First-principles data

With v2-sregTM, we obtain for a PdAu12In6(0001) slab (R-3) (8.0-Å-thick slab) (remark: doubtful) a density of states within about 0.2 eV of the Fermi level of 0.272 states/eV per atom.
With optB88-vdW, we obtain for NbSnSe4 (C2/m) a density of states within about 0.2 eV of the Fermi level of 0.459 states/eV per atom.